Cu5O8V2 in P-1 by r²SCAN+U → shear modulus 18 GPa, Young's modulus 48 GPa
AlSn3Sr2 in R3m by r²SCAN → shear modulus 28 GPa, Young's modulus 68 GPa
HfMo3O8 in P63mc by r²SCAN → shear modulus 81 GPa, Young's modulus 210 GPa
BaCa4Se5 in R-3m by r²SCAN → shear modulus 32 GPa, Young's modulus 78 GPa
Hf(SeO3)2 in P-3 by r²SCAN+rVV10 → shear modulus 24 GPa, Young's modulus 55 GPa
AuCs8In5Tl6 in R-3c by r²SCAN+rVV10 → shear modulus 8 GPa, Young's modulus 20 GPa
C2Hf3O in C2/m by r²SCAN → shear modulus 160 GPa, Young's modulus 390 GPa
O25Ta9V in I-4 by r²SCAN+U → shear modulus 83 GPa, Young's modulus 216 GPa
Ag2HgZn2 in I4mm by r²SCAN+rVV10 → shear modulus 19 GPa, Young's modulus 52 GPa
Be4O17Pb2Sr3Ti4 in C2 by r²SCAN → shear modulus 69 GPa, Young's modulus 178 GPa
V2O5 in C2/m by r²SCAN+rVV10 → shear modulus 30 GPa, Young's modulus 77 GPa
La2O6Sr in C2/m by r²SCAN → shear modulus 45 GPa, Young's modulus 119 GPa